DFT results

[PBEsol on rescaled r²SCAN geometries] copper (#225), pair of substitutional Al and W atoms on the Cu sublattice, 2.66 Å pair in a 108-site cell, parent sites 2.53 Å apart, 4 host atoms common to both first shells (remark: the same calculation in r2SCAN missed its lab check on indium's pairs in Cu and Ag; may not be converged with the k-mesh): Eb (positive if bound) = 0.012 eV
[HSE06-D3(BJ) on r²SCAN+rVV10 geometries] one C atom on free-standing monolayer 1H-WSe2 lacking two Se atoms, one from each face and as near each other as possible (remark: barely checked against measurements): energy released on binding the free atom at its most stable site = 8.54 eV
[r²SCAN] ruthenium (#194), interstitial-interstitial H–O complex, supercell: 96 sites, separation: 2.05 Å, shared host neighbors: none, Ru neighbors: 3 for H, 4 for O (remark: not checked against measurements): Eb (positive if bound) = -0.186 eV
[rev-vdW-DF2 on r²SCAN+rVV10 geometries] one Cs atom on free-standing monolayer 1H-MoSe2 with two neighbouring empty Se columns (remark: the same calculation in r2SCAN+rVV10 missed its lab check): binding strength at the deepest site, measured from the isolated atom (positive if bound) = 2.81 eV, transition-state energy for penetration relative to the free atom = 0.02 eV, ΔE_min (ref. adatom on pristine sheet) = -1.34 eV, energy at the top of the pass-through path measured from the adatom state on the pristine monolayer = 1.49 eV
[HSE06+rVV10 on r²SCAN+rVV10 geometries] lone calcium adatom on suspended monolayer 1H-WS2 with one W vacancy and its entire first S coordination shell of six atoms also vacant (remark: the same calculation in r2SCAN+rVV10 missed its lab check; the empty opening is metastable): binding strength at the deepest site, measured from the isolated atom (positive if bound) = 5.45 eV, transition-state energy for penetration relative to the free atom = -4.94 eV, ΔE_min (ref. adatom on pristine sheet) = -4.49 eV, energy at the top of the pass-through path measured from the adatom state on the pristine monolayer = -3.98 eV
[r²SCAN] molybdenum (#229), interstitial oxygen atom paired with a substitutional sulfur atom on the molybdenum site, 108-site supercell, pair separation 4.09 Å, 1 common host neighbor, O coordinated by 5 Mo (remark: not checked against measurements; the interaction reaches far, so further shells and periodic images may matter): Eb (positive if bound) = 0.601 eV
[RPBE on r²SCAN+rVV10 geometries] one Pb atom on free-standing graphene with a divacancy whose 4 rim atoms are alternately substituted by N and O (remark: the same calculation in r2SCAN+rVV10 missed its lab check): binding strength at the deepest site, measured from the isolated atom (positive if bound) = 1.24 eV, transition-state energy for penetration relative to the free atom = 1.03 eV, ΔE_min (ref. adatom on pristine sheet) = -1.26 eV, energy at the top of the pass-through path measured from the adatom state on the pristine monolayer = 1.00 eV
[r²SCAN+rVV10] one Br atom on free-standing graphene with a four-atom hole (one C and its three neighbours) whose 6 rim atoms each carry one H (remark: barely checked against measurements): energy released on binding the free atom at its most stable site = 1.33 eV, E_ads(½ Br2) at the deepest site = -0.17 eV, ΔE_trap at the deepest site (relative to a pristine-sheet adatom, negative if trapped) = -0.59 eV
[RPBE on rescaled r²SCAN geometries] tungsten (#229), pair of oxygen interstitials, 108-atom host supercell (remark: not checked against measurements; the interaction reaches far, so further shells and periodic images may matter): binding energy of the lowest-energy configuration found (positive = attractive) = 1.267 eV
[r²SCAN] cobalt (#225), Ru_Co + O_i defect complex, N = 108 sites, r = 3.07 Å, 3 common host neighbours, CN(O) = 6 Co, moments aligned parallel (remark: not checked against measurements; r2SCAN overstates cobalt's moment): Eb (positive if bound) = 0.005 eV
[RPBE-D3(0) on r²SCAN+rVV10 geometries] one N atom on free-standing graphene with a trivacancy (remark: barely checked against measurements): energy released on binding the free atom at its most stable site = 7.82 eV, E_ads(½ N2) at the deepest site = -2.79 eV, ΔE_trap at the deepest site (relative to a pristine-sheet adatom, negative if trapped) = -7.17 eV
[PBEsol on rescaled r²SCAN geometries] nickel monosilicide (#62), O–O complex, with each O sitting off-centre in its own Ni vacancy,, MnP structure, supercell of 96 lattice sites, interatomic distance 2.80 Å, site-to-site distance 3.34 Å, 1 shared host neighbour(s), every O bonded to 3 Si (remark: not checked against measurements; may include binding to the vacancy beside O): Eb (positive if bound) = -0.414 eV
[r²SCAN+rVV10] Zr single atom + V_Se(top) in free-standing 1T-HfSe2 monolayer (remark: this method missed its lab check; a site away from the opening is lower): binding strength at the deepest site, measured from the isolated atom (positive if bound) = 4.80 eV, formation energy at the most stable site, referenced to bulk Zr = 1.16 eV, ΔE_min (ref. adatom on pristine sheet) = -0.32 eV
[rev-vdW-DF2] one Hf atom on free-standing monolayer 1H-TaS2 with O in place of one S of the upper face (remark: the same calculation in r2SCAN+rVV10 missed its lab check): binding strength at the deepest site, measured from the isolated atom (positive if bound) = 7.70 eV, transition-state energy for penetration relative to the free atom = -4.40 eV, formation energy at the most stable site, referenced to bulk Hf = -1.22 eV, energy change on moving one Hf atom from the bulk to the transition state for crossing the sheet = 2.08 eV, ΔE_min (ref. adatom on pristine sheet) = -0.55 eV, energy at the top of the pass-through path measured from the adatom state on the pristine monolayer = 2.75 eV
[RPBE on r²SCAN+rVV10 geometries] one Ag atom on an ideal, vacancy-free InSe ML membrane (freestanding) (remark: the same calculation in r2SCAN+rVV10 missed its lab check): binding strength at the deepest site, measured from the isolated atom (positive if bound) = -0.12 eV
[RPBE on rescaled r²SCAN geometries] Ir (Fm-3m), Cu-O pair (Cu on Ir's site and O off-centre on a vacant Ir site), 108-site supercell, 2.89 Å apart, on lattice sites 2.72 Å apart, sharing 1 host neighbour, O beside 3 Ir (remark: the same calculation in r2SCAN missed its lab check on indium's pairs in Cu and Ag; may include binding to the vacancy beside O): Eb (positive if bound) = 0.131 eV
[RPBE on r²SCAN+rVV10 geometries] single Cs atom on freestanding h-BN monolayer with a 21.8° tilt grain boundary of pentagon-heptagon (5-7) pairs containing N-N bonds (remark: the same calculation in r2SCAN+rVV10 missed its lab check): binding strength at the deepest site, measured from the isolated atom (positive if bound) = 0.19 eV, transition-state energy for penetration relative to the free atom = 8.83 eV, ΔE_min (ref. adatom on pristine sheet) = -0.29 eV, energy at the top of the pass-through path measured from the adatom state on the pristine monolayer = 8.73 eV
[r²SCAN+rVV10] one Re atom on free-standing monolayer 1H-WS2 with two neighbouring S vacancies in the upper face (remark: this method missed its lab check): binding strength at the deepest site, measured from the isolated atom (positive if bound) = 4.86 eV, transition-state energy for penetration relative to the free atom = -1.18 eV, formation energy at the most stable site, referenced to bulk Re = 3.10 eV, energy change on moving one Re atom from the bulk to the transition state for crossing the sheet = 6.79 eV, ΔE_min (ref. adatom on pristine sheet) = -3.71 eV, energy at the top of the pass-through path measured from the adatom state on the pristine monolayer = -0.03 eV
[r²SCAN] rhodium metal (#225), interstitial-interstitial C–H complex, supercell of 108 sites, pair distance 3.98 Å, 1 shared host neighbour, C with 6 and H with 6 neighbouring Rh (remark: not checked against measurements): Eb (positive if bound) = -0.047 eV
[RPBE on r²SCAN+rVV10 geometries] single In atom on freestanding graphene containing a C monovacancy at 4% biaxial tension (remark: the same calculation in r2SCAN+rVV10 missed its lab check): binding strength at the deepest site, measured from the isolated atom (positive if bound) = 2.38 eV, transition-state energy for penetration relative to the free atom = -0.39 eV, ΔE_min (ref. adatom on pristine sheet) = -1.65 eV, energy at the top of the pass-through path measured from the adatom state on the pristine monolayer = 0.33 eV
[HSE06+rVV10 on r²SCAN+rVV10 geometries] single Nb atom on freestanding h-BN monolayer with a 21.8° tilt grain boundary of pentagon-heptagon (5-7) pairs containing N-N bonds (remark: the same calculation in r2SCAN+rVV10 missed its lab check): binding strength at the deepest site, measured from the isolated atom (positive if bound) = 3.06 eV, ΔE_min (ref. adatom on pristine sheet) = -2.14 eV
[HSE06+rVV10 on r²SCAN+rVV10 geometries] one Zr atom on free-standing monolayer h-BN with a 21.8° tilt boundary of pentagons and heptagons, with N-N bonds (remark: the same calculation in r2SCAN+rVV10 missed its lab check): binding strength at the deepest site, measured from the isolated atom (positive if bound) = 3.97 eV, ΔE_min (ref. adatom on pristine sheet) = -2.86 eV